According to LDA, the Ni_Cr defect in CrCaNaH6 (space group F-43m) (1 in every 4 substituted) (remark: doubtful: the moment doesn't fit the electron count, so bands are partly filled on this k-mesh) has a net spin moment of the cell of 8.588 μB and a largest spin moment on one atom of 2.970 μB.

According to LDA, GeSiC (space group P1) has a density of states within about 0.4 eV of the Fermi level of 0.148 states/eV per atom.

According to PBEsol, the (010) facet of Ga2Ba3Ge2 (space group Immm) (7.5 Å slab) has a surface energy of 0.8 J/m².

At the HSE06 level, the (11-20) facet of Cu3Ni2Pt (space group P-6m2) (7.7 Å slab) shows a density of states within about 0.2 eV of the Fermi level of 0.218 states/eV per atom, a spin polarisation near the Fermi level of 6.74 % and a largest spin moment on one atom of 0.950 μB.

At the PBEsol level, the (100) facet of AlAgMg2Se4 (space group I-42m) (11.9 Å slab) shows an electron affinity of 4.8 eV.

At the PBEsol level, Rh3Nb2Mg (space group P4/mmm) shows a calculated band gap of 0.0 eV.

At the PBEsol level, Bi2SbTe (space group R-3m) shows a volume of 32 Å³ per atom.

At the PBEsol level, the Mo_V defect in L12 Rh3V (1 in every 8 substituted) shows a substitution energy of 0.6 eV.

According to SCAN, the Ba_i^{0} defect in MoBaSbO6 (space group P312) (27-atom host supercell) has a density of states within about 0.4 eV of the Fermi level of 0.277 states/eV per atom.

According to HSE03, the (100) facet of Al4CuCo2Ru (space group I4/mmm) (3.9 Å slab) has a work function of 4.7 eV.

According to r²SCAN, the (110) surface of Ni8Cu (space group I4/mmm) (5.2 Å film) has a work function of 4.9 eV.

According to PBEsol, the O_F defect (site 2 of 3) in Pd2F5 (space group P-1) (1 in every 20 substituted) has a lattice constant a of 4.991 Å, a lattice constant b of 5.836 Å, a lattice constant c of 7.005 Å, a mean distance from the doped site to its 2 nearest neighbours of 1.878 Å and a change in volume per atom of -1.203 %.

According to r²SCAN+D3(BJ), the Mo_Al defect in cubic AlP (1 in every 27 substituted) (remark: doubtful: the moment doesn't fit the electron count, so bands are partly filled on this k-mesh) has a net spin moment of the cell of 2.75 μB and a largest spin moment on one atom of 1.702 μB.

According to LDA, the Cl_i^{0} defect in BiCdS2Cl (space group C2/m) (30-atom host supercell) has a calculated widest gap near the Fermi level of 0.867 eV and a calculated gap between filled and empty levels of 0.000 eV.

According to PET-OMat-S (machine-learned potential), Ti5ZrN (space group Cm) has a shear modulus (Hill average) of 57.77 GPa, a Young's modulus (Hill average) of 149.3 GPa, a highest zone-centre vibration of the computed cell of 541.4 cm⁻¹, an energy of mixing from Zr6N and Ti6N in the P-31m structure of 21.23 meV/atom, a Poisson's ratio (Hill average) of 0.292 and a longitudinal speed of sound in a polycrystal of 6.269 km/s.

According to TM, the Pt_Ge defect in A15 Cr3Ge (1 in every 8 substituted) has a substitution energy of 1.0 eV.

According to LDA, the Sn_Se^{0} defect (next to 2 Ge and 1 Sn) in a sheet of Ge6SnSe8 (30-atom supercell, referenced to the pure elements) (remark: doubtful: it includes the strain energy of another functional's geometry) has a formation energy of 1.4 eV.

According to HSE06, the (100) facet of GeO2 (space group Pna21) (5.2 Å slab) has an ionization potential of 9.4 eV.

According to PET-OMat-S (machine-learned potential), SnAg5 (space group Cmmm) has a formation energy of 0.0 eV per atom.

According to HSE06, ordered Ta0.25Nb0.75Zn (space group I4mm) has a calculated band gap of 0.0 eV.

According to OFR2, the W_Hf defect in Hf2ScB6 (space group P-31m) (1 in every 12 substituted) (remark: doubtful: it includes the strain energy of another functional's geometry) has a substitution energy of 1.6 eV.

According to MACE-MPA-0 (machine-learned potential), RhIrLaAs2 (space group P4/nmm) has a formation energy of -0.9 eV per atom.

At the r²SCAN+rVV10 level, the (001) facet of ordered In0.5GaAl0.5O3 (space group C2/c) (7.8 Å slab) shows a calculated smallest direct gap of 1.884 eV.

At the SevenNet-0 (machine-learned potential) level, the Vac_O^{0} defect (next to 1 Li and 1 Ta) in Ta2Ba3LiO9 (space group P-3m1) (30-atom supercell, referenced to the pure elements) shows a formation energy of 0.2 eV.